We ran r2SCAN+rVV10//rev-vdW-DF2 on c-[CCCH2CHCHCHCHCH]* → CH2CHCHCHCHCHCC* on Cu(111) (remark: not checked against measurements) and found that its reaction energy with each species adsorbed separately is 0.14 eV.
When the reaction HfCp2Cl2 → C10H9Cl2Hf* + H* (by C-H scission; HfCp2Cl2 = dichlorobis(cyclopentadienyl)hafnium) at a full inhibitor layer of bis(dimethylamino)dimethylsilane (bound by SiMe2(NMe2)2 → SiC6H17N2* + ½ H2; 1.9 per nm²) on pristine Ru(0001) (supercell area of 1.57 nm²) is calculated with rev-vdW-DF2//r2SCAN+rVV10 (remark: not checked against measurements; the inhibitors move aside, over an unknown barrier), the reaction energy from the separated reactants to the adsorbed products is 0.28 eV.
When the dissociation of adsorbed SiCl4 into adsorbed SiCl3 and Cl on N-covered, Si-terminated tetragonal MoSi2(112) (7.3 N nm⁻²) (A = 1.24 nm²) is calculated with RPBE//rev-vdW-DF2 (remark: not checked against measurements; the surface itself rearranges; the layer rearranges into a lower form than its reference; the layer has a lower arrangement that the search missed; may include a further rebuilding of the surface), the reaction energy with each species adsorbed separately is -0.70 eV.
When the Si(GeH3)2(OH)–H molecule in an aqueous medium (unreacted, with the bond to be attacked shown as a dash) is calculated with ωB97M-V/SMD//B3LYP-D4, the WBI(Si–H_leaving) is 0.93, the central Si atomic charge (IAO) is 0.78 e, the charge of the departing H atom in the intrinsic atomic orbital basis is -0.14 e, the HOMO energy is -9.087 eV and the lowest unoccupied molecular orbital (LUMO) energy (state may be diffuse) is 0.900 eV.